First-principles data

At the r2SCAN level, Fe$_6$V$_7$ (space group R-3m, rhombohedral) shows a resistivity–mean free path product along the worst axis of 16.0 ×10⁻¹⁶ Ω m² and a current spin polarization of 2 %.